Calculated properties

With r2SCAN molecular dynamics, we obtain for one impact of a neutral 25 eV Ar atom on hydroxylated monoclinic HfO2(-111), with 2.3 terminal OH, 2.3 bridging OH and 2.3 H2O per nm² (incident along the normal, on a line that passes 1.16 Å from H 0.2 Å above the top and 1.18 Å from O 0.3 Å below the top, slab at 0 K) (remark: one trajectory, not a mean) a greatest depth of the Ar (below the host's highest atom, negative above it) of 1.48 Å, a closest approach of the projectile to any H atom of 1.76 Å, a closest approach of the projectile to any Hf atom of 1.96 Å and a closest approach of the projectile to any O atom of 1.84 Å.